Calculated properties

crystal  space group  case  functional  remark  result
wurtzite AlN  P63mc, No. 186  complex of a vacant aluminum site and a zinc-on-aluminum substitution, charge -1, spin 3/2, about Cs symmetry, nucleus: Zn with 4 N at 1.97 to 2.03 Å, part of the defect, 1.97 Å from the atom with the most spin  r2SCAN on HSE06 geometries  -  ⁶⁷Zn electric quadrupole coupling e²qQ/h -4.09 MHz; atomic spin population (Voronoi partitioning) 0.019 electrons
α-Al2O3  R-3c  Zn on Al's site next to Zn on Al's site, charge -1, spin 1/2, about C1 symmetry, nucleus: Zn with 6 O at 1.92 to 2.16 Å, part of the defect, 2.08 Å from the atom with the most spin  DD-PBE0 on HSE06 geometries  HSE06, which gave the structure, may spread the hole too far  ⁶⁷Zn electric quadrupole coupling e²qQ/h 20.7 MHz; atomic spin population (Voronoi partitioning) 0.064 electrons
wurtzite GaN  -  complex of a zinc-on-gallium substitution and a zinc-on-gallium substitution, charge -1, spin 1/2, about Cs symmetry, nucleus: Zn with 4 N at 1.99 to 2.06 Å, part of the defect, 2.06 Å from the atom with the most spin, mean of 2 alike  DD-PBE0 on HSE06 geometries  -  ⁶⁷Zn electric quadrupole coupling e²qQ/h 23.5 MHz; atomic spin population (Voronoi partitioning) 0.038 electrons
InGaZnO4  P2/m, No. 10  cobalt-on-gallium substitution, Ga and Zn ordered in rows, charge -1, spin 3/2, about Cs symmetry, nucleus: Zn with 4 O at 1.94 to 2.01 Å, 3.31 Å from the atom with the most spin, mean of 2 alike  r2SCAN on HSE06 geometries  the sign means little, as η is near 1  ⁶⁷Zn electric quadrupole coupling e²qQ/h -7.84 MHz
wurtzite ZnO  P63mc, No. 186  lead-on-zinc substitution, charge +1, spin 1/2, about C3v symmetry, nucleus: Zn with 4 O at 1.95 to 2.01 Å, 3.31 Å from the atom with the most spin, mean of 3 alike  DD-PBE0 on HSE06 geometries  -  ⁶⁷Zn electric quadrupole coupling e²qQ/h 12.6 MHz; atomic spin population (Voronoi partitioning) 0.001 electrons
β-Ga2O3  C2/m  Zn on Ga's site next to Zr on Ga's site, charge +1, spin 1/2, on the Ga site with 4 O at a mean 1.84 Å and the Ga site with 6 O at a mean 2.00 Å, about C1 symmetry, nucleus: Zn with 4 O at 1.90 to 1.98 Å, part of the defect, 1.98 Å from the atom with the most spin  DFT-HSE06  -  ⁶⁷Zn electric quadrupole coupling e²qQ/h 20.7 MHz; η 0.66; atomic spin population (Voronoi partitioning) 0.003 electrons; l = 0 projected spin population in the atom's PAW sphere -0.003 electrons; site-projected net spin of p character (PAW sphere) -0.005 electrons; d contribution to the site's PAW-sphere spin magnetisation 0.010 electrons
C  Fd-3m  Zn on C's site, charge +1, spin 3/2, about Td symmetry, nucleus: Zn with 4 C at 1.82 Å, part of the defect, 1.82 Å from the atom with the most spin  r2SCAN on HSE06 geometries  -  ⁶⁷Zn electric quadrupole coupling e²qQ/h 0.00 MHz; atomic spin population (Voronoi partitioning) 0.324 electrons
C-type Y2O3  -  zinc-on-yttrium substitution, charge -2, spin 1/2, on the Y site with 6 O at a mean 2.28 Å, about C1 symmetry, nucleus: Zn with 3 O at 2.00 to 2.07 Å, part of the defect and with the most spin  DFT-HSE06  this charge is never the stable one  ⁶⁷Zn electric quadrupole coupling e²qQ/h 26.9 MHz; η 0.33; atomic spin population (Voronoi partitioning) 0.342 electrons; l = 0 projected spin population in the atom's PAW sphere 0.069 electrons; site-projected net spin of p character (PAW sphere) 0.055 electrons; d contribution to the site's PAW-sphere spin magnetisation 0.015 electrons